Computed values

Formula & Theory & Shortest Sn-C bond length to the leaving ligand in the reactant [Å] & Longest Sn-C bond length to the leaving ligand in the reactant [Å] & Total bond order to the leaving ligand (Wiberg-Mayer analysis) & QTAIM charge of the leaving ligand in the reactant [e] & Electronic dissociation energy to unrelaxed fragments [kJ/mol] \\
\hline
gas-phase reaction SnH2(C2H4) → SnH2 + C2H4 & PBE0-D3(BJ) & 2.502 & 2.699 & 0.71 & 0.00 & 80 \\